With HSE06, we obtain for an As-on-Zn substitution in wurtzite zinc(II) oxide (net spin moment: 0 μB for charge +3, 1 μB for charge +2) (remark: one charge is never the lowest (negative U); such barriers missed their lab check, and real ones can be far lower) a classical capture barrier from the configuration-coordinate curves (hole capture at charge +2) of 0.06 eV.

With r²SCAN, we obtain for Si_Ru in a-Ru$_{50}$Ti$_{50}$ (mean of the per-site values) (remark: a learned potential made the glass) a Bader charge of Si of -0.66 e, a Bader volume of Si of 16.7 Å³, a magnetic moment of Si of 0 μB and a distance from Si to its nearest atom of 2.44 Å.

Calculations on Pt(CH$_2$CHCH$_2$)$_2$ + CH$_3$CH$_2$OH → Pt(CH$_2$CHCH$_2$)(CH$_3$CH$_2$O) + CH$_3$CHCH$_2$ (gas-phase protonolysis) with r2SCAN-D4//ωB97X-D3(BJ) (remark: the same calculation in ωB97M-V missed its lab check on transition metals' reaction enthalpies) yield a reaction enthalpy at 298 K of 51.6 kJ/mol.

With r2SCAN+rVV10, we obtain for the reaction Si-H* + SiCl4 → Si-SiCl3* + HCl (ligand exchange on a hydrogen-ended surface) on Si0.5Ge0.5(100)-(2×1), with one H on each dimer atom (1.22 nm² cell) (remark: one random arrangement of the alloy) a H-Cl distance at the transition state (a bond that the reaction forms) of 1.96 Å, a Si-Si distance at the transition state (a bond that the reaction forms) of 2.75 Å, a Si-H distance at the transition state (a bond that the reaction breaks) of 1.77 Å, a Si-Cl distance at the transition state (a bond that the reaction breaks) of 3.04 Å and a lower bound on the transition state's imaginary frequency of 476 cm-1.